Calculated properties

r²SCAN gives CrSe₄TiV [No. 8] a mean Bader charge on chromium atoms of 1.23 e, a mean Bader charge on titanium atoms of 1.58 e, a mean Bader charge on vanadium atoms of 1.25 e and a mean Bader charge on selenium atoms of -1.02 e.

r2SCAN+U shifted to the HSE06 gap gives MnV5O12 [C2] a 589 nm refractive index along an indicatrix axis inclined at 15° to a of 1.60, a refractive index along the b axis at 589 nm of 1.80 and a n at 589 nm along the indicatrix axis 35° from the crystallographic c axis of 1.98.

r²SCAN predicts that ScHfFeCo [P4mm] has a formation energy of -0.20 eV atom⁻¹.

r2SCAN shifted to the HSE06 gap gives As₂BaO₈Zr [No. 12] an E_onset (direct absorption, α = 1/μm) of 6.31 eV, a theoretical E_onset − Eg of 0.58 eV, an E_onset (direct absorption, α = 10/μm) of 6.79 eV, a direct absorption coefficient at 589 nm of 0.00 per μm and an ideal solar cell efficiency for a 0.5 μm thick absorber with direct absorption only of 0.0 %.

r2SCAN+U gives Cl₃CrFK₂ [No. 71] a modulus of the chromium nuclear quadrupole coupling e²Qq/h of 31.1 MHz, a max. NQR freq. (Cr) of 15.5 MHz, a zz component of the F electric-field-gradient tensor in its principal axis system of 11.5 ×10²¹ V/m² and a η of the EFG at F of 0.03.

r²SCAN predicts that B₄CoMn₃ [No. 6] has a single-crystal elastic constant C44 of 214 GPa, a single-crystal elastic constant C55 of 159 GPa, a single-crystal elastic constant C66 of 219 GPa, a single-crystal elastic constant C15 of 4.5 GPa, a single-crystal elastic constant C25 of 8.1 GPa and a single-crystal elastic constant C35 of -1.6 GPa.

r²SCAN predicts that antiperovskite OSnYb₃ [No. 221] has an unscreened Drude plasma energy of 0.93 eV, a lowest plasmon energy ħω_pl of 9.74 eV, a solar absorptance αs (opaque) of 57 %, a luminous transmittance of a 10 nm thick film of 37 % and a mean imaginary dielectric constant ε₂ due to interband transitions at wavelengths of 800 to 2500 nm of 18.

r2SCAN+U gives Fe₃O₈ [No. 166] a minimum O–O interatomic distance of 1.38 Å and a nearest-neighbour bond length d(Fe–O) of 1.93 Å.

r2SCAN+rVV10 gives BaSb₂Sn₃ [No. 12] a nearest-neighbour bond length d(Sn–Sb) of 2.90 Å, a minimum Sn–Sn interatomic distance of 3.04 Å and a nearest-neighbour bond length d(Ba–Sb) of 3.54 Å.

r²SCAN predicts that Ge₄La₃Ni₂Pd₂ [No. 71] has a mean Bader charge on lanthanum atoms of 1.58 e, a mean Bader charge on nickel atoms of -0.35 e, a mean Bader charge on palladium atoms of -0.90 e and a mean Bader charge on germanium atoms of -0.56 e.

r2SCAN+rVV10 gives C10H8Cl2O4 [P-1] a DOS effective mass md* of the conduction band of 9.2 m₀, an electron effective density of states (Nc) at room temperature of 7e+20 per cm³, an energy separation between the two lowest conduction bands of 0.11 eV, a mh of 9.6 m₀, a hole DOS effective mass of 8.5 m₀ and an effective density of states for holes at room temperature of 6.2e+20 per cm³.

HSE gives C₆H₁₅BaO₁₃P₃ [No. 2] a theoretical energy gap of 4.79 eV.

r2SCAN+rVV10 gives RhSbS4 [C2/m] an in-plane conduction-band effective mass of 2.0 m₀, a DOS effective mass md* of the conduction band of 4.3 m₀, an electron effective density of states (Nc) at room temperature of 2.2e+20 per cm³, an energy separation between the two lowest conduction bands of 0.95 eV, a mh of 1.4 m₀ and an intralayer hole effective mass of 1.6 m₀.

r²SCAN predicts that LaN₂Rh₂Sr [No. 115] (remark: metallic, and in good metals electrons carry most of the heat) has a K/G of 2.45, a longitudinal elastic wave velocity (vl) of 5.13 km/s, a transverse sound velocity of 2.64 km/s, an average sound velocity of 2.95 km/s, a Debye temperature θD of 334 K and a glass limit of κ_lat of 0.83 W/m-K.

r²SCAN gives MgZrCo [Cmcm] a mean Bader charge on magnesium atoms of 0.53 e, a mean Bader charge on zirconium atoms of 1.24 e and a mean Bader charge on cobalt atoms of -1.77 e.

r²SCAN gives AlFe₂Hf₂ [No. 71] a Hf 5d partial density of states at the Fermi level per eV per Hf atom of 0.54, a Fe 3d partial density of states at the Fermi level per eV per Fe atom of 0.47 and an Al 3p partial density of states at the Fermi level per eV per Al atom of 0.31.